Calculated properties

Task: estimate the DFT-PBEsol result for titanium carbide (Ti4C3) (I4/mmm, tetragonal).
Answer: bulk resistivity at room temperature 29.6 uOhm cm

Q: What does DFT-PBEsol give for hafnium tantalum boride (HfTaB4) (P6/mmm, hexagonal) (on the lattice of HfZrB4)?
A: The bulk resistivity at room temperature is 8.3 uOhm cm.

Q: What does DFT-r2SCAN give for intermetallic CuInSn (P4_2/mmc, tetragonal)?
A: The bulk resistivity at room temperature is 8.2 uOhm cm.

Q: What does DFT-r2SCAN give for molybdenum tantalum niobium carbide (MoTaNb2C2) (P3m1, trigonal)?
A: The bulk resistivity at room temperature is 22.3 uOhm cm.

Task: estimate the DFT-r2SCAN result for Sr2CdSi (Amm2) (on the lattice of Sr2InSi) (remark: doubtful).
Answer: bulk resistivity at room temperature 124.2 uOhm cm

Q: What does DFT-r2SCAN give for IrO2 (P42/mnm) (-2.4% biaxial strain in the (110) plane)?
A: The bulk resistivity at room temperature is 8.5 uOhm cm.
Experiment gives unstrained IrO2 (P42/mnm) a resistivity of 50 μΩ cm (300 K).

Task: estimate the DFT-r2SCAN result for Cu3In (Pm-3m).
Answer: bulk resistivity at room temperature 5.3 uOhm cm

Task: estimate the DFT-r2SCAN result for intermetallic MgRhZn (I4mm, tetragonal).
Answer: bulk resistivity at room temperature 10.0 uOhm cm